Computed values

Within PBEsol, O_N in an amorphous-Al$_{2}$O$_{3}$ stack with TiN(001) electrodes on both sides (outermost electrode layer at interface 1, site coordinated by 1 Al + 5 Ti, 8.6×10¹³ cm⁻²) (remark: one site in one model) is found to have an atoms-in-molecules (AIM) net charge on the oxygen atom of -1.52 e.